Simulation summary

At the HSE06 level, the Ca-Ca pair (CaGa–CaGa) in wurtzite gallium nitride (charge -1, spin 1/2, about Cs symmetry, nucleus: N with 4 Ga at 1.93 to 1.96 Å, 2.94 Å from the atom with the most spin, mean of 2 alike) shows an isotropic ¹⁴N hyperfine coupling a of 3.81 MHz, an axial ¹⁴N hyperfine coupling b (A∥ = a + 2b) of 2.30 MHz, a quadrupole coupling eQVzz/h of ¹⁴N of 0.27 MHz, a field-gradient asymmetry η of 0.36, a net spin on the atom (in its Voronoi cell) of 0.039 electrons and a net s spin on the atom (in its PAW sphere) of 0.002 electrons.

At the r²SCAN on HSE06 geometries level, the Si-Hf pair (SiAl–HfAl) in wurtzite aluminum nitride (charge -1, spin 1/2, about Cs symmetry, nucleus: N with 1 Si at 1.85 Å, 3 Al at 1.86 to 1.93 Å and 1 Hf at 2.93 Å, 2.93 Å from the atom with the most spin) (remark: in a test radical the isotropic part was over 25% off the all-electron value) shows an isotropic ¹⁴N hyperfine coupling a of 6.43 MHz and an axial ¹⁴N hyperfine coupling b (A∥ = a + 2b) of 1.30 MHz.

At the r²SCAN on HSE06 geometries level, the vacancy-N pair (VB–NB) in hexagonal boron nitride (at the measured lattice, charge -2, spin 1/2, about C1 symmetry, nucleus: N with 3 B at 1.43 to 1.46 Å, 2.85 Å from the atom with the most spin) (remark: in a test radical the isotropic part was over 25% off the all-electron value) shows an isotropic ¹⁴N hyperfine coupling a of 1.78 MHz and an axial ¹⁴N hyperfine coupling b (A∥ = a + 2b) of 1.64 MHz.